Computed values

At the r²SCAN shifted to the HSE06 gap level, Ac3Nb2N5S2 [I4/mmm] shows a refractive index at long wavelengths of 3.23, an electronic permittivity of 10.4, a refractive index at 589 nm of 3.25, a birefringence at long wavelengths of 0.558, a birefringence at 589 nm of 0.136 and an onset of direct absorption at 1 per μm of 0.92 eV.
According to r²SCAN+rVV10 shifted to the HSE06 gap, (C4H4N2)(C4H4O4) [P-1] has a refractive index at long wavelengths of 1.72, an electronic permittivity of 2.95, a refractive index at 589 nm of 1.75, a birefringence at long wavelengths of 0.417, a birefringence at 589 nm of 0.460 and a Abbe number of 27.
At the r²SCAN+rVV10 shifted to the HSE06 gap level, CsNpTe₂ [P6₃/mmc, #194] shows a refractive index at long wavelengths of 2.47, an electronic permittivity of 6.10, a refractive index at 589 nm of 2.93, a birefringence at long wavelengths of 0.306, a birefringence at 589 nm of 0.854 and an onset of direct absorption at 1 per μm of 1.88 eV.
According to r²SCAN+rVV10 shifted to the HSE06 gap, EuAl₂Te₄ [P4/nbm, #125] has a refractive index at long wavelengths of 2.49, an electronic permittivity of 6.20, a refractive index at 589 nm of 2.65, a birefringence at long wavelengths of 0.150, a birefringence at 589 nm of 0.176 and an onset of direct absorption at 1 per μm of 2.41 eV.
According to r²SCAN shifted to the HSE06 gap, CsLa(NH2)4 [Cc] has a refractive index at long wavelengths of 1.67, an electronic permittivity of 2.79, a refractive index at 589 nm of 1.70, a birefringence at long wavelengths of 0.033, a birefringence at 589 nm of 0.041 and a Abbe number of 30.
According to r²SCAN+rVV10 shifted to the HSE06 gap, Rb₆AuBr₃Cl₂ [C2/m, #12] has a refractive index at long wavelengths of 1.69, an electronic permittivity of 2.85, a refractive index at 589 nm of 1.74, a birefringence at long wavelengths of 0.007, a birefringence at 589 nm of 0.013 and a Abbe number of 20.
According to r²SCAN+U+rVV10 shifted to the HSE06 gap, KVAsI₆ [P312, #149] has a refractive index at long wavelengths of 2.34, an electronic permittivity of 5.46, a refractive index at 589 nm of 2.57, a birefringence at long wavelengths of 0.106, a birefringence at 589 nm of 0.173 and an onset of direct absorption at 1 per μm of 2.64 eV.
According to r²SCAN shifted to the HSE06 gap, Li₂CuSiO₄ [I-42m, #121] has a refractive index at long wavelengths of 1.74, an electronic permittivity of 3.03, a refractive index at 589 nm of 1.79, a birefringence at long wavelengths of 0.116, a birefringence at 589 nm of 0.152 and a Abbe number of 18.